Compound, Space group, Functional, Result
Cs₂Pt, #194, r2SCAN meta-GGA, splitting of the top two valence bands 0.00 eV
Ti₂CrIr₂AgAl₂, #115, r2SCAN meta-GGA, "n(Ti 3d) per atom summed over filled states 2.9; titanium 3d band centre (filled states only, Fermi level at zero) -2.58 eV; n(Cr 3d) per atom summed over filled states 5.2; chromium 3d band centre (filled states only, Fermi level at zero) -2.19 eV; n(Ir 5d) per atom summed over filled states 8.1; iridium 5d band centre (filled states only, Fermi level at zero) -3.59 eV"